First-principles data

Zr27O49 (P3m1) by HSE12 -> calculated bandgap 0.69 eV
MgS (No. 156) by GGA-PBEsol -> calculated bandgap 3.32 eV